With ωB97M-V//ωB97X-D3(BJ), we obtain for the gas-phase dissociative electron attachment e⁻ + Nb(SiMe3)Cl4 → Nb(SiMe3)Cl3 + Cl⁻ (remark: not checked against measurements) a reaction threshold energy from thermochemistry at 0 K of -0.30 eV. Calculations on the gas-phase dissociative electron attachment e⁻ + Mn(OH)(Me-amd) → Mn(Me-amd)⁻ + OH (Me-amd: N,N'-dimethylacetamidinato) with B2GP-PLYP-D3(BJ)//ωB97X-D3(BJ) (remark: not checked against measurements) yield a reaction threshold energy from thermochemistry at 0 K of 4.15 eV. With PBE0-D3(BJ)//ωB97X-D3(BJ), we obtain for the gas-phase dissociative ionization e⁻ + Zr(GeH3)(NMe2)3 → Zr(NMe2)3 + GeH3⁺ + 2 e⁻ (remark: not checked against measurements) a reaction threshold energy from thermochemistry at 0 K of 10.89 eV. Calculations on the dissociative attachment process e + YCl₂(NiPr₂) → Cl⁻ + YCl(NiPr₂) in the gas phase with ωB97M-V//ωB97X-D3(BJ) (remark: not checked against measurements) yield a reaction threshold energy from thermochemistry at 0 K of 1.96 eV. Calculations on the gas-phase dissociative electron attachment e⁻ + SbCl3(NMe3) → SbCl2(NMe3) + Cl⁻ with r²SCAN-D4//ωB97X-D3(BJ) (remark: not checked against measurements) yield a reaction threshold energy from thermochemistry at 0 K of -0.07 eV. Calculations on the gas-phase ion-pair formation e⁻ + Co(CO)2(NO)(PMe3) → Co(CO)2(NO)⁻ + PMe3⁺ + e⁻ with PBE0-D3(BJ)//ωB97X-D3(BJ) (remark: not checked against measurements) yield a reaction threshold energy from thermochemistry at 0 K of 7.61 eV. Calculations on the gas-phase dissociative ionization e⁻ + Mg(SiMe3)Cl → MgCl⁺ + SiMe3 + 2 e⁻ with B2GP-PLYP-D3(BJ)//ωB97X-D3(BJ) (remark: not checked against measurements) yield a reaction threshold energy from thermochemistry at 0 K of 10.14 eV. Calculations on GeCl₃(hfac) + e⁻ → GeCl₃ + hfac⁻ (gas-phase DEA) (hfac: hexafluoroacetylacetonato) with r²SCAN-D4//ωB97X-D3(BJ) (remark: not checked against measurements) yield a reaction threshold energy from thermochemistry at 0 K of -1.30 eV.